DFT results

HSE06 ΔSCF on r2SCAN+rVV10 geometries run on Ge(100)-(2×1), with one OH and one H on each dimer, and every OH on the same side of the row, surface O atom (bonded to Ge, and to Hf of the adsorbate; 0.1 Å above the adsorbate-free surface's top heavy atom) beside reacted HfCp(NMe2)3 (turned into C11H24HfN3 (with H from the slab, on O)), coverage 0.78 per nm² (remark: its lab check passed, but had no case like this; other products may be lower) finished: O 1s BE (vs. E_vac of the adsorbate-free surface, one-point calibration to experiment) = 534.44 eV
LAK on r2SCAN geometries run on In-Ga-Zn oxide (amorphous, 2:3:1 metal atomic ratio), O atom (of a hydroxyl; neighbours Zn at 1.88 Å (which has 4 O), In at 2.11 Å (6 O); H at 0.980 Å; 0.98 Å from the defect) at interstitial H (charge -1; as a hydroxyl; nearest metals Zn at 2.3 Å, Ga at 2.5 Å, In at 2.7 Å, In at 3.0 Å and Ga at 3.1 Å) (remark: such values missed their lab check; a learned potential made the glass; it may ionize in a larger cell; metals trap two of the electrons, and in HSE06 such forms are almost never as stable as charge +1; includes a lasting rearrangement of the glass; the sign means little, as η is near 1) finished: ¹⁷O quadrupolar coupling constant C_Q = -5.59 MHz, asymmetry parameter η of the electric field gradient tensor = 0.94
r2SCAN+rVV10//rev-vdW-DF2 run on reaction Ru(hfac)2(CO)2* → Ru(hfac)2(CO)* + CO* on Ru(0001) precovered with 5.0 O per nm², 1.59 nm² cell, hfac: hexafluoroacetylacetonate (remark: the same calculation in rev-vdW-DF2 missed its lab check on clean surfaces' barriers; any barrier to entering the layer is left out) finished: transition-state energy referenced to the vapor-phase reactant = -3.05 eV
r²SCAN run on non-crystalline Ga-Zn oxide of metal composition Ga:Zn = 1:2, H atom (neighbours Ga at 1.68 Å (which has 3 O), Zn at 1.73 Å (3 O); nearest O at 2.62 and 2.77 Å) at an O vacancy with one H 4.0 Å away (charge -1; as H on metal; the missing O was bonded to 1 Ga and 2 Zn; the metals nearest to the vacant site are Zn at 1.4 Å, Zn at 1.7 Å, Ga at 2.1 Å, Ga at 3.1 Å and Zn at 3.2 Å) (remark: such values missed their lab check, which had only other elements; a learned potential made the glass; metals trap two of the electrons, and in HSE06 such forms are almost never as stable as charge +1) finished: ²H quadrupole coupling constant C_Q = 0.073 MHz, asymmetry parameter η of the electric field gradient tensor = 0.24
PBEsol on HSE06 geometries run on alpha-alumina, Hf replacing Al complexed with Si replacing Al, charge +1, spin 1/2, about C3 symmetry, nucleus: Al with 6 O at 1.80 to 2.10 Å, 2.94 Å from the atom with the most spin, mean of 3 alike (remark: this charge is never the stable one) finished: ²⁷Al quadrupolar coupling constant = -5.02 MHz, Voronoi atomic spin population ρ = 0.000 electrons
DD-PBE0 on HSE06 geometries run on m-hafnium oxide, Ta replacing Hf complexed with interstitial H, charge +1, spin 1/2, about C1 symmetry, nucleus: Ta with 7 O at 2.06 to 2.19 Å and 1 H at 2.35 Å, part of the defect and with the most spin (remark: this charge is never the stable one) finished: Voronoi atomic spin population ρ = 0.677 electrons
HSE06-D3(BJ)//r2SCAN+rVV10 with a ωB97M-V cluster correction run on α-cristobalite SiO₂(101) at a single-silanol coverage of 4.9 groups/nm², etch step (*O)TiF3 + HF(g) + H2O(g) → *OH + H2O(g) + TiF4(g) (HF breaking the last Ti-O back bond, with H2O as the proton's relay; once the site has reacted with 2 HF; Ti in place of the reacting Si atom; the site also has a dative bond to *OH), 1.63 nm² surface cell (remark: not checked against measurements) finished: simultaneous adsorption energy of both reactant molecules (below zero when bound) = -1.32 eV
PBE0-D3(BJ)/SMD//B3LYP-D4 run on HF₂⁻ attack on the Si-Si bond of SiF₃-SiH₂PH₂ in water (cluster model of P-doped silicon), 3 extra explicit H2O, [etchant] = 1 M, associative pathway (remark: this method missed its lab check; the change with temperature is unreliable) finished: log10 of the pseudo-first-order Eyring rate constant per bond in s⁻¹ at 80 °C and 1 mol/L etchant = 4.0
RPBE at r2SCAN's lattice run on aluminum nitride (AlN), O replacing N complexed with a vacancy on the N sublattice, charge -2, Cs symmetry, atom: the defect's O, with 3 Al as neighbours finished: ω_E (stiffest axis, all other atoms clamped) = 611 cm^-1
RPBE//r2SCAN+rVV10 run on Cu(100) clean surface, reaction Ti(NMe2)4 → Ti(NMe2)3* + NMe2* (dissociative adsorption), 1.01 nm² surface cell (remark: not checked against measurements) finished: binding energy before reaction (negative if bound) = 1.73 eV, reaction energy from separated reactants to product = 2.11 eV, energy change from the separated reactants to the product, at the best site located = 1.47 eV
HSE06-D3(BJ)//r2SCAN+rVV10 run on amorphous Si3N4 with 4.3 F and 4.3 NH per nm², etch step (*N)2SiF2 + Cl(g) → (*N)SiClF2 + *N• (Cl• breaking the Si-N back bond, from the Si side; once the site has reacted with 1 HF), bonded neighbors of one Si in the initial state: F (1.58 Å), F (1.58 Å), N (1.73 Å), N (1.74 Å), lateral cell area 1.16 nm² (remark: not checked against measurements; its edge-sharing tetrahedra may be unusually reactive; one patch of a glass that a learned potential made; one site of one small amorphous model; the product is barely a minimum; the surface is metastable, as it has a lower form; without the halogen atom's spin-orbit coupling) finished: reaction energy relative to the separated reactants = 0.10 eV
r2SCAN+rVV10 run on wurtzite AlN co-doped with Ca (16.7% of cation sites) and Hf (16.7% of cation sites), (0001) layer under equibiaxial strain of +1%, one Al₃₂Ca₈Hf₈N₄₈ special quasi-random cell, domain-wall-free polarity inversion through the h-BN-like layered structure (remark: not checked against measurements) finished: ferroelectric switching barrier = 252.9 meV per formula unit, reaction energy of polarization switching, E_final − E_initial, without dopant rearrangement = -16.2 meV per formula unit, P_s = ΔP/2 along the c axis = 106.5 μC/cm²
r²SCAN run on non-crystalline In-Ga oxide of metal composition In:Ga = 1:1, In atom (bonded to 5 O; 3.53 Å from the defect) at an O vacancy holding two H (charge +2; as one H on metal and a hydroxyl; the missing O was bonded to 3 Ga; nearest metals Ga at 1.9 Å, Ga at 2.0 Å, Ga at 2.4 Å, In at 3.3 Å and Ga at 3.3 Å) (remark: not checked against measurements; a learned potential made the glass; without the cell's charged background, about 0.2 eV higher per unit of positive charge; with the core hole its sign may differ) finished: ΔE_B(In 1s, initial state) with respect to the pristine-film In average = 0.09 eV, In 1s BE shift (initial state only, same atom, defective minus pristine) = 0.16 eV
harmonic transition-state theory on rev-vdW-DF2 run on H₂(ads) → 2 H(ads) on Al-terminated Al₃Ti(110), I precoverage 8.6 nm⁻², surface cell area 1.4 nm² (remark: this method missed its lab check on clean surfaces' barriers; the surface itself rearranges; the layer rearranges into a lower form than its reference; an adsorbed state may be short-lived; the layer has a lower arrangement that the search missed; counts from the reactant's rearranged layer; the top may be too high, as its layer is in a higher form than the reactant's; the search may have missed a lower arrangement of the layer; may include a further rebuilding of the surface; a lower path may have been missed; DFT didn't follow the whole path) finished: log10 of the site-normalized backward rate constant in s⁻¹ at unit coverages, 300 °C = -2.5
GGA-PBEsol run on Sn_5 supported on Si(100)(2×1)-H, two H per dimer (one on each dimer atom), most stable structure located, not reacted with the substrate (remark: the same calculation in r2SCAN+rVV10 missed its lab check; rests on an intact structure that is metastable against reacting with the surface; the program warned about an electronic state) finished: binding energy per atom relative to free atoms (positive = bound) = 2.78 eV
RPBE + harmonic transition-state theory on rescaled r2SCAN geometries and vibrations run on orthorhombic zirconium disilicide (ZrSi₂) [Cmcm, #63], Pᵢ diffusion, P on the Si site with that Si atom displaced, slowest direction, along [010] (remark: not checked against measurements; one saddle of the network is mostly a move of host atoms, with an assumed prefactor; a lower path may have been missed; most of the impurity would be trapped at vacancies, so a measured diffusivity would be lower) finished: log₁₀ D (D in m²/s) at 100 °C = -39.7, log₁₀ D (D in m²/s) at 400 °C = -25.1, log₁₀ D (D in m²/s) at 800 °C = -18.3, effective activation energy of diffusivity, −k_B d(ln D)/d(1/T), at 400 °C = 2.43 eV, log10 of the diffusion pre-exponential factor D_0 (m²/s) at 400 °C = -6.9
RPBE//rev-vdW-DF2 run on CH₃CH(CH₃)NH adsorbed on CoSi₂(110) exposing both Co and Si atoms (remark: the same calculation in rev-vdW-DF2 missed its lab check) finished: ΔE_f (vs. CH₄(g), NH₃(g), H₂(g)) = 2.04 eV
DD-RSH-CAM run on beta-yttrium fluoride, H replacing F, Wyckoff site 8d, coordinated by 3 Y and 8 F at an average distance of 2.55 Å (remark: the host's gap may be too wide) finished: trap level E_t − E_v (2+/0) = 7.38 eV, trap depth E_c − E_t (2+/0) = 6.14 eV
r2SCAN+rVV10//rev-vdW-DF2 run on MoO2(acac)2 adsorbed on Mo(321) precovered with 5.4 CO per nm², 1.67 nm² cell, acac: acetylacetonate (remark: the same calculation in rev-vdW-DF2 missed its lab check on clean surfaces; an adsorbed state may be short-lived) finished: change in adsorbate binding energy from the clean surface (positive = weakened, negative = strengthened) = 2.55 eV
r²SCAN run on In-Ga-Zn oxide (amorphous, 3:1:1 metal atomic ratio), In atom (bonded to 5 O; 3.56 Å from the defect) at interstitial H (charge -1; as H on metal; nearest metals In at 1.8 Å, In at 2.0 Å, Ga at 3.2 Å, Zn at 3.3 Å and Ga at 3.5 Å) (remark: not checked against measurements; a learned potential made the glass; usually not the lowest form at this charge; without the cell's charged background, about 0.2 eV higher per unit of positive charge; with the core hole its sign may differ) finished: ΔE_B(In 1s, initial state) with respect to the pristine-film In average = -0.11 eV, In 1s BE shift (initial state only, same atom, defective minus pristine) = -0.08 eV
ωB97M-V/SMD//B3LYP-D4 run on third intermediate in the aqueous cleavage of the Ge-O bond of Ge(OH)3-OSiH3 (a cluster model of SiGe's oxide) by acid hydrolysis with H3O⁺, 4 further explicit waters, etchant at 1 mol/L, associative path; at this point: adduct finished: Wiberg bond order (WBO) of the germanium–oxygen bond to the leaving group = 0.29, central Ge atomic charge (IAO) = 1.75 e, leaving O atom charge (IAO) = -0.85 e
RPBE//r2SCAN+rVV10 run on (111)-oriented Cu₂O with a clean surface, ligand transfer O* + SOCl2 → O-SOCl* + Cl*, which hands Cl to a top Cu atom (originally bonded to 1 O), 1.24 nm² surface cell (remark: not checked against measurements; includes a rearrangement of the surface) finished: reaction energy relative to the separated reactants = -1.46 eV
r2SCAN+rVV10 run on pristine Pd(111), C atom (in C6H5CoO; bonded to O and Co, and to Pd of the surface) of the adsorbed product of the step CoCp(CO)2 → Co(C5H5)(CO)* + CO*, coverage = 0.95/nm2 (remark: may be in another magnetic state; the product may have lower forms) finished: bond distance R(C–O) = 1.18 angstrom, bond distance R(C–Co) = 1.82 angstrom, C–Pd bond length to the surface = 2.02 angstrom, z coordinate relative to the highest non-hydrogen atom of the slab without adsorbate = 2.0 angstrom
RPBE run on a single Zn adatom at an A step (with a square microfacet) of Hf(0001) (remark: the same calculation in r2SCAN+rVV10 missed its lab check on barriers; the slab's magnetism may be an artefact) finished: E_a for hopping on the upper terrace = 0.132 eV, hop barrier for an adatom attached at the step's foot, moving along the step = 0.358 eV, descent saddle-point energy for the hop mechanism, relative to the upper-edge adsorption site = 0.441 eV, E_ES (hopping), descent saddle relative to terrace saddle = 0.430 eV, interlayer diffusion barrier by the exchange (push-out) mechanism, from the upper step edge = 0.885 eV, Ehrlich-Schwoebel (ES) barrier, exchange mechanism, as descent saddle minus terrace saddle = 0.874 eV